{"formula": "initially bare Mo(110), then modified (added S: 4.8 per nm²)", "case": "recoil ejection of MoS from the surface, kick along the outward normal to the group MoS as a whole with ligands that it shared with its neighbours, which has 10 Mo-Mo, 1 Mo-S and 2 S-Mo bonds to the surface and whose Mo lies 1.74 Å below the highest atom, 0.84 nm² cell at 0 K, one trajectory after a recoil of 11.47 eV", "xc": "r2SCAN molecular dynamics", "peak restoring force on the MoS group [eV/Å]": 4.48, "MoS displacement along the outward normal at peak force [angstrom]": 0.560, "polar ejection angle θ of MoS at the moment of escape [°]": 4, "in-plane translational energy of MoS on leaving the surface [eV]": 0.00, "rotation-vibration kinetic energy of the MoS fragment as it breaks free of the surface [eV]": 0.40, "total kinetic energy of the slab atoms at the moment the MoS comes clear [eV]": 0.79}